{"formula": "F/Si(100)-(2×1) (1 ML, one F per dimer atom)", "case": "surface Si atom (bonded to F and 2 Si, and to C of the adsorbate; 1.4 Å below the adsorbate-free surface's top heavy atom) beside reacted acetic acid (inserted into a surface Si-Si bond), areal coverage of 0.85 per square nanometer", "xc": "r²SCAN ΔSCF on r²SCAN+rVV10 geometries", "remark": "other products may be lower", "Si 2p3/2 BE (vs. E_vac of the adsorbate-free surface, one-point calibration to experiment) [eV]": 106.88, "XPS chemical shift of Si 2p3/2 from the substrate component [eV]": 1.34, "Si 2p3/2 CLS in the initial-state approximation, relative to the substrate peak [eV]": 0.70, "final-state term of ΔEB(Si 2p3/2) relative to the substrate peak [eV]": 0.64}